Simulation summary

* FeCrO3 (R-3, No. 148): r2SCAN+U ΔEf -2.03 eV/atom
* TiSeI (P3m1): r2SCAN+rVV10 ΔEf -1.09 eV/atom
* Bi2SCl (R-3m, No. 166): r2SCAN+rVV10 ΔEf -0.56 eV/atom
* LaMgSi2 (I4_1/amd, No. 141): PBE ΔEf -0.58 eV/atom
* LiBa2AsTe (P6_3/mmc, No. 194): r2SCAN+rVV10 ΔEf -1.54 eV/atom
* MgAuBr (P-3m1): r2SCAN+rVV10 ΔEf -0.89 eV/atom
* ZrPtGa (P-62c): PBE ΔEf -0.99 eV/atom
* MgBeN (R-3m, No. 166): r2SCAN+rVV10 ΔEf -0.93 eV/atom
* PbNi2F6 (P-31m, No. 162): r2SCAN+U ΔEf -2.39 eV/atom
* BaMgCo2O6 (P-1, No. 2): r²SCAN ΔEf -1.87 eV/atom
* LiPO3 (P2_12_12_1, No. 19): HSE06 ΔEf -2.36 eV/atom; vs observed: LiPO3 (monoclinic, P2/c): formation enthalpy = -1254.8 kJ/mol (298 K)
* BaRhSn (P2_13, No. 198): r²SCAN ΔEf -0.64 eV/atom
* Cs2CuO3 (Cmcm, No. 63): r2SCAN+rVV10 ΔEf -0.99 eV/atom
* KTlTe2 (I222): r2SCAN+rVV10 ΔEf -0.64 eV/atom
* Ba3Fe2O7 (Cmce): HSE06 ΔEf -2.15 eV/atom
* Rb2CuInI6 (R3, No. 146): r2SCAN+rVV10 ΔEf -0.94 eV/atom